Computed values

We ran r2SCAN meta-GGA on Nb3TiC2N2 [P3m1] (-0.5% equibiaxial strain in (0001)) and found that its DOS within ~0.4 eV of E_F is 0.470 states/eV per atom, its strain-induced change in total energy is 1.210 meV per atom and its half-trace of the in-plane stress tensor (compression negative) is -3.375 GPa. When ordered LiCl0.75Br0.25 [C2/m] (+2.4% equibiaxial strain in (010)) is calculated with DFT (PBE), the strain-induced change in total energy is 4.356 meV per atom and the half-trace of the in-plane stress tensor (compression negative) is 1.535 GPa.